{"compound": "Zr4Sb2AsP", "space_group": "P-3m1", "system": "(11-20)-oriented surface, 5.7 Å thick layer", "method": "SOGGA", "electron work function [eV]": 4.02}
{"compound": "CdMgSeTe", "space_group": "Cc", "system": "(010)-oriented surface, 17.6 Å thick layer", "method": "HSE06", "surface energy [J/m^2]": 0.32}
{"compound": "ZrCr2S4", "space_group": "C2/m", "system": "(001)-oriented surface, 5.4 Å thick layer", "method": "LDA+SOC", "net magnetization [μB per atom]": 0.43}
{"compound": "RhV", "space_group": "Cmmm", "system": "(100)-oriented surface, 14.4 Å thick layer", "method": "r²SCAN", "electron work function [eV]": 4.59}
{"compound": "TiCs2F6", "space_group": "Fm-3m", "system": "(110)-oriented surface, 12.7 Å thick layer", "method": "MS-PBEl", "remark": "doubtful: it includes the strain energy of another functional's geometry", "surface energy [J/m^2]": 0.10}
{"compound": "Co6Ni5", "space_group": "P-1", "method": "GGA-PBEsol", "V/N [A^3/atom]": 10.4}
{"compound": "CmAs", "system": "(001)-oriented film, ≈12-Å-thick layer", "method": "HISS", "calculated E_gap [eV]": 0.00}
{"compound": "NbRhO4", "system": "(001)-oriented film, ca. 13 Å thick, in the ordered crystal's own setting, outermost O sites occupied by S", "method": "HSE06", "ionisation energy [eV]": 6.36}
{"compound": "TiTa2VC3", "space_group": "R3m", "system": "Si substituting for C (next to 3 Ta and 3 V), 1 in 12", "method": "r²SCAN", "cell length a [angstrom]": 3.128, "lattice parameter c [angstrom]": 29.61, "⟨dNN⟩ (dopant site, 6-fold coordination) [angstrom]": 2.437, "ΔV_atom/V_atom [%]": 3.528}
{"compound": "Ti3Te", "space_group": "P1", "system": "Cl dopant on a Te site, sublattice concentration 1/8", "method": "PET-OMAD-S (machine-learned potential)", "energy of substitution [eV]": 0.57}
{"compound": "FeIn7P8", "space_group": "P-4m2", "system": "large pair separation", "method": "r²SCAN", "remark": "doubtful: the cells may be in different spin or electronic states, so their differences needn't come from the stated change", "pair interaction energy (negative = attractive) [eV]": 0.048}
{"compound": "Ag4YMg6", "space_group": "P-6m2", "system": "Ca dopant on a Mg site (4-fold site), sublattice concentration 1/18", "method": "r²SCAN", "cell length a [angstrom]": 8.630, "lattice parameter c [angstrom]": 3.671, "⟨dNN⟩ (dopant site, 4-fold coordination) [angstrom]": 2.925, "ΔV_atom/V_atom [%]": 2.006}
{"compound": "InAlS2", "space_group": "Ima2", "system": "(010) surface, 13.5 Å film", "method": "r²SCAN", "surface energy [J/m^2]": 0.43}
{"compound": "InPt4", "space_group": "Imma", "system": "(001)-oriented surface, 20.8 Å thick layer", "method": "HSE06", "D(E) averaged from about 0.2 eV below to about 0.2 eV above EF [states/eV per atom]": 0.495}
{"compound": "Ru8SeCl19Br4", "space_group": "Amm2", "method": "r²SCAN+D3(BJ)", "D(E) averaged from about 0.4 eV below to about 0.4 eV above EF [states/eV per atom]": 0.670}
{"compound": "CaFAt", "space_group": "P4/nmm", "method": "r²SCAN+D3(BJ)", "enthalpy of formation [eV/atom]": -3.08}